Calculated properties

Task: estimate the ωB97M-V/SMD//B3LYP-D4 result for the aqueous cleavage of the Si-N bond of Si(NH2)2(OH)-NHSiH3 (a cluster model of silicon nitride) by water (helped by H3PO4) (3 further explicit waters, etchant at 1 mol/L, associative path) (remark: this method missed its lab check).
Answer: Gibbs energy of the eighth transition state relative to the separated reactants (Si-N breaks, 25 °C) -19.4 kJ/mol and Gibbs free energy of the product complex relative to the separated reactants at 25 °C -41.5 kJ/mol

Task: estimate the transition-state theory on ωB97M-V//r2SCAN+rVV10 result for dichlorobis(cyclopentadienyl)hafnium adsorbed on a full inhibitor layer of bis(dimethylamino)dimethylsilane (bound by SiMe2(NMe2)2 + H* → SiC4H12N* + C2H7N; 1.7 per nm²) on amorphous HfO2 film surface with an areal OH density of 6.7/nm² (1.19 nm² cell, gas at 10 Pa) (remark: not checked against measurements; one patch of a glass that a learned potential made; with estimated vibrations).
Answer: log₁₀ of the equilibrium fractional surface coverage of the undissociated molecule at 250 °C, reactions excluded -7.1

Task: estimate the B2GP-PLYP-D3(BJ)//ωB97X-D3(BJ) result for the gas-phase dissociative ionization e⁻ + Sb(vinyl)2 → Sb(vinyl)⁺ + C2H3 + 2 e⁻ (remark: not checked against measurements).
Answer: thermochemical threshold at 0 K 10.45 eV

Q: What does r2SCAN-D4//ωB97X-D3(BJ) give for the gas-phase ion-pair formation e⁻ + Ta(NtBu)F → TaF⁻ + NtBu⁺ (rearranged) + e⁻ (remark: not checked against measurements)?
A: The thermochemical threshold at 0 K is 11.20 eV.